First-principles data

## gas-phase dissociative ionization e⁻ + Rh(MeCp)(CO)2 → Rh(MeCp)(CO)⁺ + CO + 2 e⁻
r2SCAN-D4//ωB97X-D3(BJ) results
remark: not checked against measurements
thermochemical threshold energy at 0 K: 9.20 eV

## amorphous indium-zinc oxide (1:5 In:Zn), interstitial H (charge -1)
r2SCAN results
remark: not checked against measurements; a learned potential made the glass; without the cell's charged background, about 0.2 eV higher per unit of positive charge; with the core hole its sign may differ; most sites probably have a lower form
initial-state O 1s binding-energy shift (averaged over the O within 4 Å of the defect, relative to the same atoms without it, mean over 8 sites): -0.10 eV
initial-state O 1s binding-energy shift (averaged over the O within 4 Å of the defect, relative to the same atoms without it, lowest of 8 sites): -0.24 eV
initial-state O 1s binding-energy shift (averaged over the O within 4 Å of the defect, relative to the same atoms without it, highest of 8 sites): 0.04 eV